Simulation summary

When an oxygen-for-nitrogen substitution (ON) (site 2 of 2) in Mo4N3 (space group Imm2) (6.67% O) is calculated with MS-B86bl, the DOS near E_F (about ±0.4 eV) is 0.435 states/eV per atom.

We ran rMS-RPBEl on an aluminum-for-platinum substitution (AlPt) (site 1 of 2) in Pt4Rh7Ru (space group P-3m1) (6.25% Al) and found that its DOS near E_F (about ±0.4 eV) is 1.297 states/eV per atom.

When a neutral scandium-on-hafnium antisite defect (ScHf) in Co4Hf2ScSi4 (space group C2/m) (33-atom cell) is calculated with AM05, the DOS near E_F (about ±0.4 eV) is 0.660 states/eV per atom.

We ran PBEsol on Sn4WMoNb10 (space group I-42m) and found that its DOS near E_F (about ±0.4 eV) is 0.988 states/eV per atom and its Nb5MoSn2–Nb5WSn2 mixing energy (P-4m2 endmembers as reference) is -0.196 meV atom⁻¹.

We ran r2SCAN on a tantalum-for-titanium substitution (TaTi) in IrTiGe (space group P63/mmc) (1 in 12) and found that its DOS near E_F (about ±0.4 eV) is 0.571 states/eV per atom.

We ran r2SCAN on a neutral calcium vacancy (VCa) (site 1 of 2) in ZrHf2Ca3As6 (space group C2/m) (36-atom cell) and found that its DOS near E_F (about ±0.4 eV) is 0.205 states/eV per atom.

We ran PBEsol on a neutral Pt vacancy (site 4 of 4) in Mg2Pt9Ni (space group P4/mmm) (48-atom cell) and found that its DOS near E_F (about ±0.4 eV) is 0.978 states/eV per atom, its near-E_F spin polarization is -0.55 % and its maximum site-projected spin moment is 0.073 μ_B.

We ran HSE06+D3(BJ) on Si substituting for Se in 1T-PtSe2 (space group P-3m1) (1 in 18) and found that its DOS near E_F (about ±0.4 eV) is 0.082 states/eV per atom.

When InNb3 (space group P4/mmm) is calculated with HSE06, the DOS near E_F (about ±0.4 eV) is 0.455 states/eV per atom.

When a neutral selenium vacancy (VSe) (site 6 of 7) in W3TaSSe7 (space group Cm) (24-atom cell) is calculated with rVV10, the DOS near E_F (about ±0.4 eV) is 0.378 states/eV per atom.

When a neutral tin vacancy (VSn) (site 2 of 3) in SnNiAuIn (space group P3m1) (36-atom cell) is calculated with HISS, the DOS near E_F (about ±0.4 eV) is 0.310 states/eV per atom.

We ran BEEF-vdW on MnCu3In4 (space group I4/mmm) and found that its DOS near E_F (about ±0.4 eV) is 0.379 states/eV per atom, its near-E_F spin polarization is 4.47 % and its maximum site-projected spin moment is 3.247 μ_B.

We ran AM05 on W2B3 (space group Imm2) and found that its DOS near E_F (about ±0.4 eV) is 0.271 states/eV per atom.

When Ru substituting for Ir in Ir2CuZn5 (space group I4/mmm) (1 in 8) is calculated with vdW-DF-C09, the DOS near E_F (about ±0.4 eV) is 0.342 states/eV per atom.

When purple plague (AuAl2) (space group Fm-3m) is calculated with r2SCAN+rVV10 (remark: doubtful), the DOS near E_F (about ±0.4 eV) is 0.320 states/eV per atom.

We ran optB86b-vdW on B2 AlIr (space group Pm-3m) (remark: doubtful: the average over energy may be far from the value at the Fermi level itself, and can even change the other way) and found that its DOS near E_F (about ±0.4 eV) is 0.378 states/eV per atom.